monoclinic S7Y5 [C2/m, #12] was studied in r2SCAN, where its net magnetic moment equals 0.00 μB/atom.

Ca2LaTaO6 [P21] was studied in r2SCAN, where its net magnetic moment equals 0.00 μB/atom.

rhombohedral AlAsSZn [R3m, #160] was studied in HSE06, where its calculated band gap equals 2.27 eV.

Measurements on AgGaS2 (I-42d) find a density of 4.72 g/cm³ (chalcopyrite, X-ray). Within r2SCAN+rVV10, tetragonal AGS is found to have a density of 4.73 g/cm³, an energy above competing phases of -61 meV/atom and a cohesive energy of 3.71 eV/atom.

trigonal BaBi2Mg2 [P-3m1, #164] was studied in HSE06, where its calculated least direct gap equals 1.06 eV.

Experiment gives AlSb3Sr3 (Cmce) a band gap of 0.7 eV. orthorhombic AlSb3Sr3 [Cmce, #64] was studied in HSE06, where its calculated least direct gap equals 1.05 eV.

A (021)-oriented surface of orthorhombic Mo5Nb [Cmmm, #65] was studied in r2SCAN, where its surface energy equals 3.18 J/m2.

rhombohedral SSc2Se [R3m, #160] was studied in r2SCAN, where its density equals 4.39 g/cm³, its energy above competing phases equals 39 meV/atom, its cohesive energy equals 5.36 eV/atom and its states at Fermi level equals 0.14 per eV per atom.